compound; space group; functional; calculated electronic band gap [eV]
ZrCe3K3S8; R-3m, No. 166; DFT-HSE06; 2.61
PuTl6O12; R-3, No. 148; DFT-HSE06; 0.00
C19H14N4OS; P-1, No. 2; DFT-HSE06; 2.89
WURbO6; Imma, No. 74; r2SCAN+U; 1.52